Calculated properties

When ordered Sc0.75Al0.25N (space group Pm-3m) is calculated with LDA, the mixing energy relative to ScN and AlN in the Fm-3m structure is 121.3 meV per atom.
When ordered Sc0.5Al0.5N (space group P4/mmm) is calculated with r²SCAN, the mixing energy relative to ScN and AlN in the Fm-3m structure is 221.6 meV per atom.
When ordered Sc0.25Al0.75N (space group Pm-3m) is calculated with GGA-PBE (remark: doubtful: it includes the strain energy of another functional's geometry), the mixing energy relative to ScN and AlN in the Fm-3m structure is 161.7 meV per atom.